Q: What does r2SCAN meta-GGA give for PtTe<sub>2</sub> (P-3m1, No. 164)?
A: The length of lattice vector a is 4.046 Å, the ρ is 9.559 g/cm³ and the mean nearest-neighbour distance is 2.706 Å.
Measurements on PtTe2 (P-3m1) find a = 4, c = 5.19 Å (hexagonal) and a density of 10.16 g/cm³ (moncheite).

Task: estimate the GFN1-xTB (tight binding) result for InGa2Al3As6 (P3m1) (+3% biaxial strain in the (0001) plane).
Answer: elastic strain energy 14.32 meV/atom and avg. in-plane stress (+ = tension) 3.228 GPa